When a film of rhombohedral Bi3Se4(0001) on SiC(110) [F-43m] is calculated with r2SCAN+rVV10 with HSE06 band edges (remark: this method failed a lab check: a barrier's change between two metals on one substrate), the Schottky barrier height for electrons is 0.229 eV and the Schottky barrier height for holes is 1.99 eV.